Calculations on Al2Ca3Te6 (space group R3, rhombohedral) (-2% biaxial strain in the (0001) plane) with PBEsol yield a volume of 35.5 Å³/atom.
Calculations on CsFrAt2 (space group P4/mmm, tetragonal) (-1.6% biaxial strain in the (001) plane) with HSE06 yield a calculated lowest direct bandgap of 3.668 eV.
Calculations on ordered Ba0.75Sr0.25HfO3 (space group Amm2, orthorhombic) with PBEsol yield a unit cell dimension a of 8.250 Å, a b lattice parameter of 8.253 Å, a c of 8.316 Å, a D_calc of 8.244 g/cc, a mean nearest-neighbour distance of 2.209 Å and a smallest first-neighbour distance of oxygen of 2.069 Å.
Calculations on ordered Sn0.5Si0.5Pb (space group R3m, rhombohedral) with r2SCAN yield a DOS within ~0.4 eV of E_F of 0.163 states/eV per atom, a polycrystalline shear modulus in the Voigt-Reuss-Hill approximation of 19.98 GPa, an E_Hill of 51.30 GPa, a C11 of 68.40 GPa, a C12 of 24.95 GPa and a C13 of 24.09 GPa.
Calculations on Mg2PbSiBi4 (space group I-4, tetragonal) with r2SCAN (remark: without LO-TO splitting) yield a highest-frequency Γ mode without LO–TO splitting of 294 cm⁻¹.
With HSE06, we obtain for BAlAs2 (space group Pmm2, orthorhombic) (+3% biaxial strain in the (001) plane) a calculated lowest direct bandgap of 0.800 eV, a strain energy of 17.47 meV per atom and an average of the two in-plane principal stresses (tension taken as positive) of 5.031 GPa.
With r2SCAN, we obtain for ZnIrBa2N (space group P4/mmm, tetragonal) a volume of 25.4 Å³/atom.
Calculations on CuCsC2 (space group P4/mmm, tetragonal) with rev-vdW-DF2 (remark: doubtful) yield a hole eff. mass (directional harmonic avg.) of 0.965 m_0.